{"compound": "GeSn2S3Se3", "space_group": "R3", "method": "r²SCAN+D3(BJ)", "remark": "without LO-TO splitting", "highest phonon wavenumber at q = 0 (without LO–TO splitting) [cm-1]": 334}
{"compound": "Li2Ga", "space_group": "Cmcm", "system": "+2% uniaxial strain along [010]", "method": "r2SCAN meta-GGA", "remark": "without LO-TO splitting", "highest phonon wavenumber at q = 0 (without LO–TO splitting) [cm-1]": 416}
{"compound": "V5MoSi2", "space_group": "P-4m2", "method": "DFT (PBEsol)", "remark": "without LO-TO splitting", "highest phonon wavenumber at q = 0 (without LO–TO splitting) [cm-1]": 365}
{"compound": "Ca2SiO4", "space_group": "Fddd", "method": "HSE06 hybrid DFT", "remark": "without LO-TO splitting", "highest phonon wavenumber at q = 0 (without LO–TO splitting) [cm-1]": 935}
{"compound": "tetragonal Sc₂CS", "space_group": "I4̄2d", "method": "PET-OMat-S+D3(BJ) (machine-learned potential)", "remark": "without LO-TO splitting", "highest phonon wavenumber at q = 0 (without LO–TO splitting) [cm-1]": 635}
{"compound": "orthorhombic TiPdGe", "space_group": "Pnma", "method": "PET-OMAD-S (machine-learned potential)", "remark": "without LO-TO splitting", "highest phonon wavenumber at q = 0 (without LO–TO splitting) [cm-1]": 283}
{"compound": "trigonal MgCd₃SeTe₃", "space_group": "P3m1", "system": "under uniaxial strain of -1.5% in the [112̄0] direction", "method": "HSE06 hybrid DFT", "remark": "without LO-TO splitting", "highest phonon wavenumber at q = 0 (without LO–TO splitting) [cm-1]": 266}
{"compound": "ZrSi2", "space_group": "Cmcm", "system": "+3% uniaxial strain along [100], other dimensions held", "method": "r2SCAN meta-GGA", "remark": "without LO-TO splitting", "highest phonon wavenumber at q = 0 (without LO–TO splitting) [cm-1]": 434}
{"compound": "tetragonal ordered AlP₀.₄As₀.₆", "space_group": "I4̄m2", "method": "r2SCAN meta-GGA", "remark": "without LO-TO splitting", "highest phonon wavenumber at q = 0 (without LO–TO splitting) [cm-1]": 451}
{"compound": "hexagonal HfAgGa", "space_group": "P6̄m2", "method": "rev-vdW-DF2", "remark": "without LO-TO splitting", "highest phonon wavenumber at q = 0 (without LO–TO splitting) [cm-1]": 211}
{"compound": "tetragonal RhPdAs", "space_group": "P4/nmm", "method": "SOGGA11", "remark": "without LO-TO splitting", "highest phonon wavenumber at q = 0 (without LO–TO splitting) [cm-1]": 282}
{"compound": "Ta3Mo5", "space_group": "C2", "method": "PET-OMAD-S (machine-learned potential)", "remark": "without LO-TO splitting", "highest phonon wavenumber at q = 0 (without LO–TO splitting) [cm-1]": 261}
{"compound": "InAl2N3", "space_group": "Cc", "system": "on the lattice of GaAl2N3", "method": "DFT (PBEsol)", "remark": "without LO-TO splitting", "highest phonon wavenumber at q = 0 (without LO–TO splitting) [cm-1]": 832}
{"compound": "trigonal Al₃BAs₃Sb", "space_group": "P3m1", "system": "at the lattice parameters of Al₃BP₃Sb", "method": "HSE06 hybrid DFT", "remark": "without LO-TO splitting", "highest phonon wavenumber at q = 0 (without LO–TO splitting) [cm-1]": 621}
{"compound": "monoclinic Au₂Ga₂SeS₃", "space_group": "Cm", "method": "HSE06 hybrid DFT", "remark": "without LO-TO splitting", "highest phonon wavenumber at q = 0 (without LO–TO splitting) [cm-1]": 372}
{"compound": "CuYSn", "space_group": "P63mc", "method": "r2SCAN meta-GGA", "remark": "without LO-TO splitting", "highest phonon wavenumber at q = 0 (without LO–TO splitting) [cm-1]": 195}
{"compound": "SrLa2AlO", "space_group": "P4/mmm", "method": "HSE06 hybrid DFT", "remark": "without LO-TO splitting", "highest phonon wavenumber at q = 0 (without LO–TO splitting) [cm-1]": 335}
{"compound": "hexagonal Lu₄C₂SSe", "space_group": "P6̄m2", "method": "DFT (PBEsol)", "remark": "without LO-TO splitting", "highest phonon wavenumber at q = 0 (without LO–TO splitting) [cm-1]": 541}
{"compound": "tetragonal Cu₂HgPbS₄", "space_group": "I4̄2m", "method": "WC", "remark": "without LO-TO splitting", "highest phonon wavenumber at q = 0 (without LO–TO splitting) [cm-1]": 299}
{"compound": "rhombohedral RuCuAl₂", "space_group": "R3m", "method": "PET-OMat-S (machine-learned potential)", "remark": "without LO-TO splitting", "highest phonon wavenumber at q = 0 (without LO–TO splitting) [cm-1]": 350}
{"compound": "trigonal BaIrRhO₆", "space_group": "P312", "system": "under uniaxial strain of -0.5% in the [0001] direction", "method": "r2SCAN meta-GGA", "remark": "without LO-TO splitting", "highest phonon wavenumber at q = 0 (without LO–TO splitting) [cm-1]": 697}
{"compound": "Cd3Zn3S2Te4", "space_group": "Cm", "method": "Stillinger-Weber (force field)", "remark": "without LO-TO splitting", "highest phonon wavenumber at q = 0 (without LO–TO splitting) [cm-1]": 398}
{"compound": "tetragonal Sb₄AlNAs₄", "space_group": "I4̄", "system": "at the lattice parameters of Sb₄GaNAs₄", "method": "MACE-MPA-0 (machine-learned potential)", "remark": "doubtful: it relaxed to a cell whose proportions differ from the given one's by over 8%; without LO-TO splitting", "highest phonon wavenumber at q = 0 (without LO–TO splitting) [cm-1]": 311}
{"compound": "FrK2F3", "space_group": "P-3m1", "system": "+2.4% uniaxial strain along [0001], other dimensions held", "method": "PET-MAD-S 1.6 (machine-learned potential)", "remark": "without LO-TO splitting", "highest phonon wavenumber at q = 0 (without LO–TO splitting) [cm-1]": 246}